First-principles data

## SnPbS₂ [Pmmm]
SCAN results
computed occupied-unoccupied gap: 0.000 eV

## MgAg₃ [P6₃/mmc], (0001) slab, 9.5 Å thick
BEEF-vdW results
vacuum work function: 4.44 eV